Simulation summary

CaGa<sub>2</sub>TiO<sub>6</sub> in R3, #146 by MACE-MPA-0 (machine-learned potential) -> volume per atom 11.1 Å³ per atom
SrMgScPt<sub>2</sub> in F222, #22 by mBEEF -> volume per atom 22.4 Å³ per atom
Cu<sub>2</sub>TiAs<sub>2</sub> in P-3m1, #164 by GGA-PBEsol -> volume per atom 15.6 Å³ per atom
MgCdSSe in Pmm2, -0.8% biaxial strain in the (010) plane by r²SCAN -> volume per atom 25.5 Å³ per atom
Ga4B2As3Sb3 in P3m1, +1.5% biaxial strain in the (0001) plane by GGA-PBEsol -> volume per atom 22.9 Å³ per atom
BaEu<sub>4</sub>Na in P4/mmm, #123 by PET-OMat-S (machine-learned potential) -> volume per atom 46.3 Å³ per atom
Cd<sub>3</sub>S<sub>2</sub>Te in P6<sub>3</sub>mc, #186 by r²SCAN -> volume per atom 28.4 Å³ per atom
HfTiAu<sub>2</sub> in P4mm, #99 by LDA -> volume per atom 17.2 Å³ per atom
K3RbBeP2 in R3m by GGA-PBEsol -> volume per atom 32.2 Å³ per atom
TiSeTe in P-3m1, #164 by rVV10 -> volume per atom 25.0 Å³ per atom
ZrAl<sub>2</sub>Ga in I4/mmm, #139 by GGA-PBEsol -> volume per atom 17.2 Å³ per atom
YAu<sub>2</sub>Ge<sub>2</sub> in I4/mmm, #139, pressure: 9 GPa by GGA-PBEsol -> volume per atom 18.0 Å³ per atom